Simulation summary

[optB88-vdW//rev-vdW-DF2] dissociation of adsorbed CO into C and O adatoms on Mo(110) with 8.9 preadsorbed C atoms per nm², in-plane cell area 1.12 nm² (remark: the same calculation in rev-vdW-DF2 missed its lab check on clean surfaces' barriers; the surface itself rearranges; the layer rearranges into a higher form than its reference, and a lower one may exist; the layer has a lower arrangement that the search missed; may include a further rebuilding of the surface): activation energy from the adsorbed reactant = 0.73 eV, Ea,rev (from separately adsorbed products) = 2.43 eV
[rev-vdW-DF2] reaction Ta((CH3)3CN)(N(CH3)2)2* → Ta(N(CH3)2)2* + (CH3)3CN* on N-terminated ε-TaN(10-11) (remark: this method missed its lab check; the saddle has no imaginary mode on a rigid slab): activation energy from the adsorbed reactant = 1.03 eV
[rev-vdW-DF2] the reaction CCHCHCHC* → CHCHCHC* + C* on Ru(0001) (remark: this method missed its lab check): activation energy from the adsorbed reactant = 1.68 eV
[rev-vdW-DF2] surface reaction Rh(PF3)2_ads → Rh(PF3)_ads + PF3_ads over Rh(111) (remark: this method missed its lab check; an earlier saddle may be higher): activation energy from the adsorbed reactant = 0.05 eV
[optB88-vdW//rev-vdW-DF2] reaction (EtCp)* → cyclo[C(CHCH3)CHCHCHCH]* + H* on Al/Ir-terminated IrAl(110) (remark: the same calculation in rev-vdW-DF2 missed its lab check): activation energy from the adsorbed reactant = 0.32 eV
[optB88-vdW//rev-vdW-DF2] IrF* → Ir* + F* on I-precovered Ir(111) (2.9 I/nm²), in-plane cell area 1.03 nm² (remark: the same calculation in rev-vdW-DF2 missed its lab check on clean surfaces' barriers): activation energy from the adsorbed reactant = 1.20 eV, Ea,rev (from separately adsorbed products) = 0.48 eV, ΔEa,app (covered − clean), with gas-phase reference states = -0.07 eV
[optB88-vdW//rev-vdW-DF2] Ir(PF3)* dissociation into Ir* and PF3* on Si-terminated IrSi(011) (b < a < c setting) (remark: the same calculation in rev-vdW-DF2 missed its lab check): activation energy from the adsorbed reactant = 1.79 eV
[r2SCAN+rVV10//rev-vdW-DF2] MoO2Cl2(ads) → MoOCl2(ads) + O(ads) on Si-terminated Mo3Si(110) (remark: the same calculation in rev-vdW-DF2 missed its lab check; it probably has a faster way to split): activation energy from the adsorbed reactant = 0.72 eV, apparent activation energy relative to the gas-phase reactant = -2.47 eV
[rev-vdW-DF2] the reaction WO(N(CH3)2)* → WO* + N(CH3)2* on W(110) (remark: this method missed its lab check): activation energy from the adsorbed reactant = 1.18 eV
[r2SCAN+rVV10//rev-vdW-DF2] reaction Sc(CH3NC(CH3)NCH2)Cp2* → ScCp2* + CH3NC(CH3)NCH2* on Al/Sc-terminated Al3Sc(111) (remark: the same calculation in rev-vdW-DF2 missed its lab check; the barrier may be far too high, as the path may not begin at the reactant's lowest pose): activation energy from the adsorbed reactant = 0.44 eV
[RPBE//rev-vdW-DF2] CHNH2(ads) → CHNH(ads) + H(ads) on Si-terminated TaSi2(10-12) (remark: the surface itself rearranges): activation energy from the adsorbed reactant = 1.03 eV
[rev-vdW-DF2] CH3NH* → CH3* + NH* on Si-terminated NbSi2(10-12) (remark: this method missed its lab check; the surface itself rearranges): activation energy from the adsorbed reactant = 2.21 eV
[optB88-vdW//rev-vdW-DF2] reaction Zr(N(CH3)2)(Cp)* → Zr(Cp)* + N(CH3)2* on Si-terminated ZrSi2(021) (axes c < a < b) (remark: the same calculation in rev-vdW-DF2 missed its lab check): activation energy from the adsorbed reactant = 0.27 eV
[rev-vdW-DF2] the reaction MoF4* → MoF3* + F* on Mo/N-terminated β-Mo2N(001) (remark: this method missed its lab check): activation energy from the adsorbed reactant = 0.81 eV
[rev-vdW-DF2] dissociation of SiHOCH(CH2N(CH3)2)(CH3)* into dmap* and SiH* on the Cu(111) surface, dmap: 1-dimethylamino-2-propoxide (remark: this method missed its lab check): activation energy from the adsorbed reactant = 1.16 eV
[RPBE//rev-vdW-DF2] the reaction SiH2N(CH3)2* → N(CH3)2* + SiH2* on Ru/Si-terminated CsCl-type RuSi(110) (remark: the saddle has no imaginary mode on a rigid slab): activation energy from the adsorbed reactant = 1.13 eV
[optB88-vdW//rev-vdW-DF2] reaction Ti(CH3)2Cp2* → Ti(CH3)Cp2* + CH3* on Si-terminated C49-TiSi2(021) (axes a < c < b) (remark: the same calculation in rev-vdW-DF2 missed its lab check; only an estimate, as no saddle converged): activation energy from the adsorbed reactant = 0.30 eV, apparent activation energy relative to the gas-phase reactant = -1.00 eV
[optB88-vdW//rev-vdW-DF2] reaction Ni(EtCp)* → Ni(cyclo[C(CHCH3)CHCHCHCH])* + H* on Si-terminated NiSi2(111) (remark: the same calculation in rev-vdW-DF2 missed its lab check): activation energy from the adsorbed reactant = 0.92 eV
[optB88-vdW//rev-vdW-DF2] the reaction SiHCl3* → SiHCl2* + Cl* on Si-terminated tetragonal WSi2(112) (remark: the same calculation in rev-vdW-DF2 missed its lab check): activation energy from the adsorbed reactant = 0.56 eV, apparent activation energy relative to the gas-phase reactant = 0.06 eV
[r2SCAN+rVV10//rev-vdW-DF2] the reaction Co(tmeda)Cl2* → Co(CH3N(CH2)CH2CH2N(CH3)CH3)Cl2* + H* on Al/Co-terminated CoAl(110), tmeda: tetramethylethylenediamine (remark: the same calculation in rev-vdW-DF2 missed its lab check; the energy of spin polarization is rev-vdW-DF2's; may be off by tenths of an eV, from the treatment of spin; may be too high, as its change with spin is borrowed; the slab's lower magnetic state isn't used): activation energy from the adsorbed reactant = 0.40 eV
[optB88-vdW//rev-vdW-DF2] reaction Pt(MeCp)(CH3)3* → Pt(MeCp)(CH2)(CH3)2* + H* on Pt(111) (remark: the same calculation in rev-vdW-DF2 missed its lab check): activation energy from the adsorbed reactant = 0.88 eV, apparent activation energy relative to the gas-phase reactant = -0.61 eV
[rev-vdW-DF2] reaction cyclo[C(CHCH3)CHCHCHCH]* → cyclo[C(CH)CHCHCHCH]* + CH3* on Ni-terminated δ-Ni2Si(100) (axes b < a < c) (remark: this method missed its lab check): activation energy from the adsorbed reactant = 1.57 eV, apparent activation energy relative to the gas-phase reactant = -1.13 eV
[r2SCAN+rVV10//rev-vdW-DF2] the reaction SiH3N(CH3)2* → N(CH3)2* + SiH3* on Ni/Si-terminated NiSi(111) precovered with 2.6 Si per nm², 1.16 nm² cell (remark: the same calculation in rev-vdW-DF2 missed its lab check on clean surfaces' barriers): activation energy from the adsorbed reactant = 0.35 eV, apparent activation energy relative to the gas-phase reactant = -0.66 eV, ΔEa,app (covered − clean), with gas-phase reference states = 0.96 eV
[r2SCAN+rVV10//rev-vdW-DF2] CH2NCHC* → CHNCHC* + H* on Co/Si-terminated CoSi(100) (remark: the same calculation in rev-vdW-DF2 missed its lab check; the slab's lower magnetic state isn't used): activation energy from the adsorbed reactant = 0.79 eV